formula; space group; theory; bulk modulus K [GPa]
HfZnGaAl; Pmmm; r2SCAN; 118
Pt4Mg8B; Fd-3m; r2SCAN; 93
Ca3Y3ScS8; R-3m; r2SCAN; 69
AuZr2Hf; P4/mmm; r2SCAN; 119
CaLa2GeN; P4/mmm; r2SCAN; 73
AgPtPdSc; Pmmm; r2SCAN; 157
C10H10BrO5P; P-1; r2SCAN+rVV10; 18
Ga2ZnIrBa; P4/mmm; r2SCAN; 84
ordered MgTe0.2Se0.8; I-4m2; r2SCAN+rVV10; 48
HfZr5Al2; Pbam; r2SCAN; 104
NbTi3C4; Cmmm; r2SCAN; 276
AuPdF4; C2/c; r2SCAN; 35
ordered Zr0.5Ti0.5Ga; P4/mmm; r2SCAN; 113
Cs3GeTe3; C2/c; r2SCAN+rVV10; 13
Pt3SrGe; P4/nmm; r2SCAN; 133
Sn2GaMg9; P4/mmm; r2SCAN; 47
BiF3; Pnma; r2SCAN; 62
NiTa2Si2; C2/m; r2SCAN; 231
TaNbRu2; P4/mmm; r2SCAN; 249
LaAgSnTe3; P21/m; r2SCAN+rVV10; 39
Zr4AuZn5; C2/m; r2SCAN; 117
TiCoY2O6; P2_1/c; r2SCAN+U; 184
GaNi3Ca4; Pmm2; r2SCAN; 44
ScYBa3S6; R-3c; r2SCAN+rVV10; 56
Au3NiBa8; C222; r2SCAN; 14
Hf2Fe; Fd-3m; r2SCAN; 122
AlGa5Ca6; Cmmm; r2SCAN; 42
Al2GaAuLa; Imm2; r2SCAN; 91
Y2Cu4Ga3Al; P-4m2; r2SCAN; 105
GaCaGe3; P2_1/m; r2SCAN; 57
BaCr(BO3)2; P-1; r2SCAN+U; 104
MoSb4O12; I4/mmm; r2SCAN+U; 170